Calculated properties

HSE run on GeO2 on Ge(111) with As incorporated on Ge sites at the interface, 1.79×10¹⁴/cm² (remark: a nearly equal site gives another shift; energies inside the oxide are probably several eV too high; an idealized interface; this method failed its lab check) finished: relative energy E_rel on an interior Ge lattice site (main interface site taken as zero) = 0.08 eV, solute energy relative to the main interface site (Ge site, second atomic layer on the Ge side) = 0.00 eV, E(X_O, interface) − E(X, main interface site) = -0.02 eV, E_rel (Ge site, GeO2 interior, main interface site = 0) = 2.18 eV
r2SCAN+rVV10 run on tetragonal AlGaAs2(001) [zincblende (100)] on top of emplectite BiCuS2(001) finished: work of separation (WoS) = 0.39 J m⁻², smallest cross-interface atomic separation = 2.40 Å, interface dipole = 0.26 eV
r2SCAN+rVV10 run on tetragonal CdSnAs2(110) on top of half-Heusler ZrCoBi(110) finished: work of separation (WoS) = 2.09 J m⁻², smallest cross-interface atomic separation = 2.32 Å, interface dipole = 0.59 eV
r2SCAN+rVV10 with HSE06 band edges run on L12-ordered CuAu3(111) contact on rhombohedral Th3N4(0001) (remark: this method failed a lab check: a barrier's change between two metals on one substrate) finished: Φ_Bn = 1.26 eV, Φ_Bp = 0.98 eV
r²SCAN run on Si(111) with an AuSn overlayer finished: interfacial energy = 0.63 J m⁻²
r²SCAN run on GaN channel with an amorphous Hf2Ta2O9 dielectric (remark: a learned potential made the glass) finished: insulator density = 7.559 g/cc, high-frequency dielectric constant of the insulator = 3.904
r2SCAN+rVV10 run on P-AuBr(001) on top of hexagonal CaIn2P2(10-10) finished: work of separation (WoS) = 0.27 J m⁻², smallest cross-interface atomic separation = 2.62 Å, interface dipole = 1.56 eV
r²SCAN run on ZnSe(001) with an AuAl2 overlayer finished: interfacial energy = 0.81 J m⁻²